First-principles data

We ran r2SCAN ΔSCF on r2SCAN+rVV10 geometries on a surface Zr atom (bonded to 6 O, and to Cl of the adsorbate; 1.1 Å below the adsorbate-free surface's top heavy atom) beside reacted SiMe3Cl (split into C3H9Si (on O) and Cl (on Zr)) on hydroxylated monoclinic ZrO2 (001) facet with 7.5 μ-OH groups per nm² (surface coverage 0.93 nm⁻²) (remark: its lab check passed, but had no case like this; its calibration, in a metal, may not carry over; other products may be lower; less sure for a transition metal in a compound) and found that its binding energy Eb of the zirconium 3d5/2 level with respect to the vacuum level of the surface without adsorbates (calibrated to one measured line) is 186.51 eV.